Sr2Zn3Ge in Pmm2, no. 25; DFT (r2SCAN); magnetic moment: 0.00 μB/atom
CaAuBi in P63mc, no. 186; r²SCAN+rVV10; magnetic moment: 0.00 μB/atom
Ge2SiS6 in Ibam, no. 72; r²SCANh; formation energy: -0.48 eV per atom
Cd3Te2S in Cc, no. 9, temperature: 600, bands: hse06, carriers: electrons, doping: 19; phonons at Γ and the response to a field (r²SCAN); static relative permittivity supplied to AMSET: 10.6; effective POP energy: 24 meV
Ga3O3N in R-3m, no. 166, element: N, hole: whole; r²SCAN, with a whole hole; first-inflection energy of the nitrogen K absorption edge with a full 1s core hole: 399.4 eV; N K-edge first-peak energy with a full core hole: 401.5 eV; N K-edge XANES first-peak cross section (full core hole): 1.801 Mb; position of the nitrogen K-edge absorption maximum in the full core-hole (FCH) approximation: 401.5 eV
TiTaC2 in P4/mmm, no. 123; r²SCAN, from the optical spectrum; Drude plasma energy ħω_p: 6.43 eV
CuNiMnO4 in P4122, temperature: 300; hybrid DFT (HSE06); four-phonon scattering fraction for heat-carrying phonons at 300 K (BTE, HSE06): 4.7 %; Λ50 at 300 K (phonon BTE, HSE06): 9.8 nm; increase in lattice thermal conductivity on isotopic purification at 300 K (HSE06): 1.03 %
Ir3Sn7 in Im-3m; DFT (r2SCAN); crystallographic density Dx: 11.16 g/cc; energy relative to competing phases: 23 meV atom⁻¹; E_coh per atom: 4.67 eV per atom; Fermi-level density of states: 0.09 per eV per atom